r2SCAN meta-GGA predicts that YCo₂Ge₂ [I4/mmm] has a volumetric mass density of 7.40 g/cm³, an energy relative to competing phases of -67 meV atom⁻¹, a cohesive energy of 4.82 eV atom⁻¹ and an electronic DOS g(EF) of 0.49 per eV per atom. r2SCAN meta-GGA gives BaMg2S3 [Immm] a volumetric mass density of 3.37 g/cm³, an energy relative to competing phases of 23 meV atom⁻¹ and a cohesive energy of 4.29 eV atom⁻¹. rev-vdW-DF2 gives BeB₂C₂ [Pmmn] a volumetric mass density of 2.34 g/cm³ and an energy relative to competing phases of 13 meV atom⁻¹. r2SCAN meta-GGA gives HfAuGa [P6̄m2] a volumetric mass density of 13.60 g/cm³, an energy relative to competing phases of 12 meV atom⁻¹, a cohesive energy of 4.78 eV atom⁻¹ and an electronic DOS g(EF) of 0.29 per eV per atom. GGA-PBEsol predicts that W₂CoB₂ [Immm] has a volumetric mass density of 14.76 g/cm³, an energy relative to competing phases of -18 meV atom⁻¹ and an electronic DOS g(EF) of 0.47 per eV per atom. r2SCAN meta-GGA gives Ta₂CoB₂ [P4/mbm] (non-spin-polarized) a volumetric mass density of 13.35 g/cm³, a cohesive energy of 7.24 eV atom⁻¹ and an electronic DOS g(EF) of 0.729 per eV per atom. r2SCAN meta-GGA gives Rb2KZn2F7 [I4/mmm] a volumetric mass density of 4.32 g/cm³, an energy relative to competing phases of 0 meV atom⁻¹ and a cohesive energy of 3.80 eV atom⁻¹. r2SCAN+rVV10 gives SbSe₂ [Cmc2₁] a volumetric mass density of 5.80 g/cm³, an energy relative to competing phases of 16 meV atom⁻¹ and a cohesive energy of 2.96 eV atom⁻¹.